Calculated properties

When CoMnO4 (space group Cmmm) is calculated with r2SCAN, harmonic, the lowest optical phonon at Γ (negative if imaginary) by r2SCAN is 126 cm⁻¹, the highest phonon at Γ without the LO shift by r2SCAN is 781 cm⁻¹, the lowest phonon among the waves that double the cell (negative if imaginary) by r2SCAN is 146 cm⁻¹, the most imaginary phonon (negative, or 0 if there is none) by r2SCAN is 0 cm⁻¹, the top of the phonon spectrum by r2SCAN is 784 cm⁻¹ and the mean phonon frequency by r2SCAN is 450 cm⁻¹.

We ran r2SCAN, harmonic on CsV3O6(SeO3)(TeO3) (space group P63) and found that its lowest optical phonon at Γ (negative if imaginary) by r2SCAN is 51 cm⁻¹, its highest phonon at Γ without the LO shift by r2SCAN is 969 cm⁻¹, its lowest phonon among the waves that double the cell (negative if imaginary) by r2SCAN is 32 cm⁻¹, its most imaginary phonon (negative, or 0 if there is none) by r2SCAN is 0 cm⁻¹, its top of the phonon spectrum by r2SCAN is 975 cm⁻¹ and its mean phonon frequency by r2SCAN is 385 cm⁻¹.

When NbSiSb (space group P4/nmm) (element: Sb) is calculated with r2SCAN, harmonic, the lowest optical phonon at Γ (negative if imaginary) by r2SCAN is 109 cm⁻¹, the highest phonon at Γ without the LO shift by r2SCAN is 379 cm⁻¹, the lowest phonon among the waves that double the cell (negative if imaginary) by r2SCAN is 71 cm⁻¹, the most imaginary phonon (negative, or 0 if there is none) by r2SCAN is 0 cm⁻¹, the top of the phonon spectrum by r2SCAN is 403 cm⁻¹ and the mean phonon frequency by r2SCAN is 221 cm⁻¹.

When ScCuBe4 (space group Cmmm) is calculated with r2SCAN, harmonic, the lowest optical phonon at Γ (negative if imaginary) by r2SCAN is 188 cm⁻¹, the highest phonon at Γ without the LO shift by r2SCAN is 671 cm⁻¹, the lowest phonon among the waves that double the cell (negative if imaginary) by r2SCAN is 117 cm⁻¹, the most imaginary phonon (negative, or 0 if there is none) by r2SCAN is 0 cm⁻¹, the top of the phonon spectrum by r2SCAN is 702 cm⁻¹ and the mean phonon frequency by r2SCAN is 380 cm⁻¹.